Calculated properties

With LDA, we obtain for Cu substituting for Co in Ti2Co2NiSi4 [P-3m1] (25% Cu) (remark: doubtful: the average over energy may be far from the value at the Fermi level itself, and can even change the other way) a density of states within about 0.4 eV of the Fermi energy of 0.446 states/eV per atom.